{"formula": "4H-SiC", "case": "complex of germanium on the silicon site and fluorine on the carbon site (GeSi–FC), 4H polytype, charge 0, spin 1/2, on the hexagonal site of Si and the quasi-cubic site of C, about C1 symmetry, nucleus: Si with 4 C at 1.89 to 1.90 Å, 2.66 Å from the atom with the most spin", "xc": "r²SCAN on HSE06 geometries", "∫(ρ↑ − ρ↓) dV over the atom's Voronoi cell [electrons]": 0.066}